With ωB97M-V//ωB97X-D3(BJ), we obtain for gaseous nBu (name: butyl radical) (remark: the ion is at best metastable) an adiabatic EA of -0.03 eV. Calculations on gaseous AlH3(OMe2) (name: (dimethyl ether)trihydridoaluminium) with B2GP-PLYP-D3(BJ)//ωB97X-D3(BJ) (remark: not checked against measurements; the ion is at best metastable; a dipole-bound anion wouldn't show in this basis) yield an AEA (anion consists of loosely bound fragments) of -0.53 eV. With r²SCAN-D4//ωB97X-D3(BJ), we obtain for gaseous Rh(O2CH) (name: (formato)rhodium) (remark: not checked against measurements; a ground state's spin is unsure) an adiabatic EA of 1.17 eV and a vertical detachment energy of the anion of 1.53 eV. Calculations on gaseous SbH(OMe) (name: hydrido(methoxo)antimony) with ωB97M-V//ωB97X-D3(BJ) (remark: not checked against measurements) yield an adiabatic EA of 1.23 eV. With ωB97M-V//ωB97X-D3(BJ), we obtain for gaseous CFCFO (remark: not checked against measurements; a ground state's spin is unsure) an adiabatic EA of 2.33 eV. With PBE0-D3(BJ)//ωB97X-D3(BJ), we obtain for gaseous Si(nPr) (name: propylsilicon) (remark: this method's mean absolute error is over its lab check's limit) an adiabatic EA of 0.96 eV. Calculations on gaseous AsH2(CF3) (name: (trifluoromethyl)arsine) with r²SCAN-D4//ωB97X-D3(BJ) (remark: not checked against measurements; the ion is at best metastable) yield an adiabatic EA of -0.12 eV and a vertical detachment energy of the anion of 1.29 eV. Calculations on gaseous CoI(CO)2 (name: dicarbonyliodocobalt) with B2GP-PLYP-D3(BJ)//ωB97X-D3(BJ) (remark: not checked against measurements) yield an adiabatic EA of 1.50 eV. With ωB97M-V//ωB97X-D3(BJ), we obtain for gaseous TiOF (name: fluorooxotitanium) (remark: not checked against measurements; a ground state's spin is unsure) an adiabatic EA of 1.31 eV and a vertical detachment energy of the anion of 1.37 eV. With r²SCAN-D4//ωB97X-D3(BJ), we obtain for gaseous SiMeEt (name: ethyl(methyl)silicon) (remark: this method's mean absolute error is over its lab check's limit) an adiabatic EA of 0.72 eV. With ωB97M-V//ωB97X-D3(BJ), we obtain for gaseous TiHF (name: fluorohydridotitanium) (remark: not checked against measurements; a ground state's spin is unsure; spin-contaminated) an adiabatic EA of 0.67 eV and a vertical detachment energy of the anion of 0.69 eV. Calculations on gaseous BH3(thf) (name: trihydrido(tetrahydrofuran)boron) with CCSD(T)//ωB97X-D3(BJ) (remark: not checked against measurements; the ion is at best metastable; a dipole-bound anion wouldn't show in this basis) yield an AEA (anion consists of loosely bound fragments) of -0.52 eV. Calculations on gaseous InCl3(CO) (name: carbonyltrichloroindium) with CCSD(T)//ωB97X-D3(BJ) (remark: not checked against measurements; the ion is at best metastable) yield an adiabatic EA of 1.90 eV and a vertical detachment energy of the anion of 2.95 eV. With CCSD(T)//ωB97X-D3(BJ), we obtain for gaseous HSCH2CH2SH (name: 1,2-ethanedithiol) (remark: not checked against measurements; the ion is at best metastable) an AEA (anion consists of loosely bound fragments) of -0.25 eV and a VDE (anion optimizes to a loose complex of fragments) of 2.95 eV. Calculations on gaseous TeF2 (name: tellurium difluoride) with B2GP-PLYP-D3(BJ)//ωB97X-D3(BJ) yield an adiabatic EA of 2.28 eV. Calculations on gaseous SbH2(NMe2) (name: (dimethylamido)dihydridoantimony) with ωB97M-V//ωB97X-D3(BJ) (remark: not checked against measurements; the ion is at best metastable) yield an adiabatic EA of -0.22 eV and a vertical detachment energy of the anion of 1.04 eV.